{"compound": "AuCuPd₂Sc₂", "space_group": "#38", "system": "in the Sc₂Pd₂AgAu lattice", "method": "PET-MAD-S 1.6 (machine-learned potential)", "lowest optical phonon at the zone centre (negative if imaginary) [cm⁻¹]": 29.69}
{"compound": "NbV₅C₂N₄", "space_group": "#38", "method": "DFT-r2SCAN", "formation energy [eV per atom]": -0.83}
{"compound": "SnSr₄Te₅", "space_group": "#139", "system": "[001] axis strained uniaxially by -1.5%", "method": "DFT-HSE06", "calculated smallest direct gap [eV]": 1.226}
{"compound": "ZnCu₂SiS₂Se₂", "space_group": "#42", "method": "DFT-r2SCAN", "remark": "without LO-TO splitting", "highest zone-center phonon frequency [cm⁻¹]": 458}
{"compound": "titanium(II) selenide (TiSe)", "space_group": "#187", "system": "in the TiS lattice", "method": "HISS+SOC", "lowest optical phonon at the zone centre (negative if imaginary) [cm⁻¹]": 369.9}
{"compound": "Zr2CSn MAX phase", "space_group": "P63/mmc", "method": "SevenNet-0 (machine-learned potential)", "formation energy [eV per atom]": -0.81}
{"compound": "Ni₂Sr₂Si₅Ge", "space_group": "#38", "method": "DFT-PBEsol", "volume [Å³ per atom]": 17.0}
{"compound": "La2Zn2AsSbO2", "space_group": "P4mm", "method": "r²SCANh", "calculated smallest direct gap [eV]": 1.061}
{"compound": "Ag2ZnI4", "space_group": "I-4", "method": "DFT-r2SCAN", "calculated smallest direct gap [eV]": 2.533}
{"compound": "LaLuO₂", "space_group": "#166", "method": "r²SCAN+rVV10", "density of states within about 0.2 eV of the Fermi level [states/eV per atom]": 0.184}
{"compound": "SnZnAg₂", "space_group": "#65", "method": "DFT-PBEsol", "lowest optical phonon at the zone centre (negative if imaginary) [cm⁻¹]": 20.55}
{"compound": "In₂GaNaI₆", "space_group": "#148", "method": "r²SCAN+SOC", "formation energy [eV per atom]": -0.77}